## Au₃Zn₂Al (Cmmm), at 10 GPa
TASK results
density of states within about 0.2 eV of the Fermi level: 0.197 states/eV per atom

## Sn2NbTe6 (C2/m)
r2SCAN+rVV10 results
density of states within about 0.2 eV of the Fermi level: 0.408 states/eV per atom
shear modulus (Hill average): 15.84 GPa
Young's modulus (Hill average): 40.54 GPa
Poisson's ratio (Hill average): 0.279

## Ba₄CuZn (P4/mmm)
HSE03+SOC results
density of states within about 0.2 eV of the Fermi level: 1.112 states/eV per atom

## RhPtAl₂ (Cmmm)
GGA-PBEsol results
density of states within about 0.2 eV of the Fermi level: 0.303 states/eV per atom
mean Fermi velocity: 7.583 10⁵ m/s
shear modulus (Hill average): 74.11 GPa
Young's modulus (Hill average): 198.7 GPa
Drude plasma energy (mean over directions): 6.454 eV
resistivity times mean free path, ρλ (mean over directions): 11.02 10⁻¹⁶ Ω m²

## RuCo₅ (Cmmm)
PBEsol+SOC results
density of states within about 0.2 eV of the Fermi level: 1.564 states/eV per atom
largest spin moment on one atom: 1.591 μB
largest orbital moment on one atom, in size: 0.080 μB

## Sc₂HfInC (P4/mmm), +0.5% uniaxial strain along [110]
LDA+SOC results
density of states within about 0.2 eV of the Fermi level: 0.427 states/eV per atom

## HfTa₃CN₃ (Pm3̄m)
GGA-PBEsol results
density of states within about 0.2 eV of the Fermi level: 0.386 states/eV per atom
shear modulus (Hill average): 173.8 GPa
Young's modulus (Hill average): 445.4 GPa
elastic constant C11: 720.3 GPa
elastic constant C12: 149.0 GPa
elastic constant C44: 123.2 GPa

## AuCu₅Ga₂ (I4/mmm)
GGA-PBEsol results
density of states within about 0.2 eV of the Fermi level: 0.305 states/eV per atom

## PtRh (Pmmn)
GGA-PBEsol results
density of states within about 0.2 eV of the Fermi level: 1.649 states/eV per atom
mean Fermi velocity: 3.402 10⁵ m/s
shear modulus (Hill average): 127.2 GPa
Young's modulus (Hill average): 333.4 GPa
Poisson's ratio (Hill average): 0.310
longitudinal speed of sound in a polycrystal: 5.164 km/s

## Zr₅Mo (C2/m), -1.2% biaxial strain in the (001) plane
SG4 results
density of states within about 0.2 eV of the Fermi level: 1.322 states/eV per atom

## TaPd₂ (Immm), +3.6% biaxial strain in the (001) plane, other dimensions held
r2SCAN meta-GGA results
remark: doubtful: the average over energy may be far from the value at the Fermi level itself, and can even change the other way
density of states within about 0.2 eV of the Fermi level: 0.608 states/eV per atom

## CrAg₈ (I4/mmm)
AM05 results
density of states within about 0.2 eV of the Fermi level: 0.307 states/eV per atom
spin polarisation near the Fermi level: -11.51 %
largest spin moment on one atom: 3.740 μB

## Pd4Au (Immm), +1% biaxial strain in the (010) plane
HSE06 hybrid DFT results
density of states within about 0.2 eV of the Fermi level: 0.910 states/eV per atom

## SrMgAl (P4/nmm)
rev-vdW-DF2 results
density of states within about 0.2 eV of the Fermi level: 0.681 states/eV per atom

## TaSi (Pnma), +1% uniaxial strain along [001], other dimensions held
GGA-PBEsol results
density of states within about 0.2 eV of the Fermi level: 0.529 states/eV per atom
energy relative to the unstrained cell: 1.979 meV/atom
uniaxial stress, positive in tension: 4.137 GPa

## CrB-type YCo
r2SCAN meta-GGA results
density of states within about 0.2 eV of the Fermi level: 0.974 states/eV per atom
mean Fermi velocity: 1.803 10⁵ m/s

## Mg₂TiCu (I4/mmm), on the lattice of Mg2ZrCu
GGA-PBEsol results
density of states within about 0.2 eV of the Fermi level: 0.642 states/eV per atom

## MgPd₅As (P4/mmm)
r2SCAN+D3(BJ) results
density of states within about 0.2 eV of the Fermi level: 0.311 states/eV per atom

## HfZr₃Hg₂ (P4mm), on the lattice of HfZr3Pt2
HISS results
density of states within about 0.2 eV of the Fermi level: 0.521 states/eV per atom

## BaMgIn₃ (I4mm)
HSE06 hybrid DFT results
density of states within about 0.2 eV of the Fermi level: 0.254 states/eV per atom

## AlB2-type scandium diboride, +0.8% biaxial strain in the (0001) plane
HSE06 hybrid DFT results
density of states within about 0.2 eV of the Fermi level: 0.218 states/eV per atom
mean Fermi velocity: 7.426 10⁵ m/s
energy relative to the unstrained cell: 2.222 meV/atom
mean in-plane stress, positive in tension: 4.401 GPa

## Ru₃Ni (Pmm2)
HSE06 hybrid DFT results
density of states within about 0.2 eV of the Fermi level: 0.752 states/eV per atom
mean Fermi velocity: 4.602 10⁵ m/s

## VTi₂Se₆ (R3̄)
DFT-LDA results
density of states within about 0.2 eV of the Fermi level: 0.595 states/eV per atom
spin polarisation near the Fermi level: 44.98 %
largest spin moment on one atom: 0.863 μB

## BaAg₂Sn₃ (P6/mmm)
vdW-DF3-opt1 results
remark: doubtful
density of states within about 0.2 eV of the Fermi level: 0.417 states/eV per atom